DFT results

monoclinic (P21/c) Hf0.5Zr0.5O2 with Mg on 3.12% of the cation sites and compensating vacancies on 1.56% of the O sites, clamped to the polar phase's (111) plane at +1% biaxial strain, in its own lowest orientation, one quasi-random Zr16Hf15MgO63 cell / r2SCAN+rVV10 (remark: not checked against measurements) / shortest pseudocubic lattice parameter: 4.940 Å / length of the middle pseudocubic axis: 5.082 Å / max(apc, bpc, cpc): 5.295 Å
P42/nmc Hf0.5Zr0.5O2 containing 6.25 cation% Y, 6.25 cation% Gd and compensating vacancies on 3.12% of O sites, fully relaxed, single Hf14Zr14Y2Gd2O62 SQS / r²SCAN (remark: not checked against measurements; the tetragonal cell is distorted, and is tetragonal only on average; nearer to cubic than to tetragonal) / shortest pseudocubic lattice parameter: 5.132 Å / length of the middle pseudocubic axis: 5.144 Å / max(apc, bpc, cpc): 5.147 Å
polar orthorhombic (Pca21) ZrO2 with Sc on 6.25% of the cation sites and compensating vacancies on 1.56% of the O sites, clamped to the polar phase's (111) plane at -2% biaxial strain, in its own lowest orientation, one quasi-random Zr30Sc2O63 cell / r²SCAN (remark: not checked against measurements) / shortest pseudocubic lattice parameter: 5.042 Å / length of the middle pseudocubic axis: 5.076 Å / max(apc, bpc, cpc): 5.227 Å
monoclinic (P21/c) HfO2 with La on 12.5% and Ce on 6.25% of cation sites and compensating vacancies on 3.12% of O sites, fully relaxed, single Hf26La4Ce2O62 SQS / r2SCAN+rVV10 (remark: not checked against measurements) / shortest pseudocubic lattice parameter: 5.172 Å / length of the middle pseudocubic axis: 5.259 Å / max(apc, bpc, cpc): 5.347 Å
orthorhombic antipolar Hf0.5Zr0.5O2 (space group No. 61, Pbca) containing germanium on 6.25% of its cation sites, in-plane lattice fixed to the polar phase's (111) plane at -2% biaxial strain, most stable orientation of this phase, one Hf15Zr15Ge2O64 special quasirandom structure / r2SCAN+rVV10 (remark: not checked against measurements) / shortest pseudocubic lattice parameter: 4.974 Å / length of the middle pseudocubic axis: 5.017 Å / max(apc, bpc, cpc): 5.199 Å
Sr-doped tetragonal (P42/nmc) Hf0.5Zr0.5O2 with Sr on 6.25% of cation sites and compensating vacancies on 3.12% of O sites, in-plane lattice fixed to the polar phase's (111) plane at -2% biaxial strain, most stable orientation of this phase, one Hf15Zr15Sr2O62 special quasirandom structure / LDA (remark: not checked against measurements; the tetragonal cell is distorted, and is tetragonal only on average) / shortest pseudocubic lattice parameter: 5.038 Å / length of the middle pseudocubic axis: 5.052 Å / max(apc, bpc, cpc): 5.116 Å
Lu+Ta co-substituted ZrO2 with the tetragonal P42/nmc structure (cation-site fractions: 3.12% Lu, 3.12% Ta), fully relaxed, single Zr30LuTaO64 SQS / r2SCAN+rVV10 (remark: not checked against measurements) / shortest pseudocubic lattice parameter: 5.081 Å / length of the middle pseudocubic axis: 5.085 Å / max(apc, bpc, cpc): 5.203 Å
monoclinic P21/c phase of Hf0.5Zr0.5O2 with 6.25 cat.% Sc, a compensating O-vacancy site fraction of 1.56% and an uncompensated one of 3.12%, fully relaxed, single Hf15Zr15Sc2O61 SQS / LDA (remark: not checked against measurements) / shortest pseudocubic lattice parameter: 5.067 Å / length of the middle pseudocubic axis: 5.152 Å / max(apc, bpc, cpc): 5.208 Å
tetragonal (P42/nmc) HfO2 with Ti on 9.38% of the cation sites, stress-free, one quasi-random Hf29Ti3O64 cell / LDA (remark: not checked against measurements; the tetragonal cell is distorted, and is tetragonal only on average) / shortest pseudocubic lattice parameter: 4.988 Å / length of the middle pseudocubic axis: 5.005 Å / max(apc, bpc, cpc): 5.121 Å
orthorhombic antipolar Hf0.5Zr0.5O2 (space group No. 61, Pbca) containing titanium on 9.38% of its cation sites, fully relaxed, single Zr15Hf14Ti3O64 SQS / r2SCAN+rVV10 (remark: not checked against measurements) / shortest pseudocubic lattice parameter: 4.982 Å / length of the middle pseudocubic axis: 5.044 Å / max(apc, bpc, cpc): 5.215 Å
polar Pca2₁ Hf0.5Zr0.5O2 containing Y on 6.25% of cation sites together with compensating O-site vacancies on 1.56% of O sites, in-plane lattice fixed to the polar phase's (001) plane at +2% biaxial strain, most stable orientation of this phase, one Hf15Zr15Y2O63 special quasirandom structure / PBEsol (remark: not checked against measurements) / shortest pseudocubic lattice parameter: 4.990 Å / length of the middle pseudocubic axis: 5.151 Å / max(apc, bpc, cpc): 5.358 Å
tetragonal (P42/nmc) HfO2 with In on 12.5% of the cation sites and compensating vacancies on 3.12% of the O sites, stress-free, one quasi-random Hf28In4O62 cell / r²SCAN (remark: not checked against measurements; the tetragonal cell is distorted, and is tetragonal only on average) / shortest pseudocubic lattice parameter: 5.091 Å / length of the middle pseudocubic axis: 5.095 Å / max(apc, bpc, cpc): 5.148 Å